Compound & Symmetry & Functional & Remark & Energy of formation [eV per atom] \\
\hline
O6SrTi2Zr & P4/mmm, no. 123 & TPSS & doubtful: it includes the strain energy of another functional's geometry & -2.8 \\